Computed values

crystal & symmetry & theory & result \\
\hline
MnDyGe & Pnma, No. 62 & r2SCAN & plasma frequency ω$_{p}$ 1.95 eV; rms electron group velocity at E$_{F}$ 1.80 ×10⁵ m/s; electrical resistivity times electron MFP 25.0 ×10⁻¹⁶ Ω m²; lowest free-carrier plasma energy 1.86 eV; maximum plasma frequency 2.03 eV; electrical resistivity times electron mean free path (ρ·λ) for transport along the best axis 23.4 ×10⁻¹⁶ Ω m² \\
VTiInBr$_{6}$ & C2, No. 5 & r2SCAN+U+rVV10 shifted to the HSE06 gap & calculated energy difference ΔE (absorption onset minus band gap) 0.15 eV; photon energy hν at the 10 per micron onset of direct absorption 2.19 eV; optical absorption coefficient for vertical transitions at a wavelength of 589 nm 5.6 per μm; theoretical maximum power conversion efficiency of a 0.5 μm thick solar cell from direct absorption 20.2 % \\